Calculated properties

compound; space group; functional; remark; enthalpy of formation [eV atom⁻¹]
TiNbSiGe; Pmmm; rev-vdW-DF2; doubtful: it includes the strain energy of another functional's geometry; -0.38
trigonal InGa2As2Sb; P3m1, no. 156; MACE-MPA-0 (machine-learned potential); -; -0.22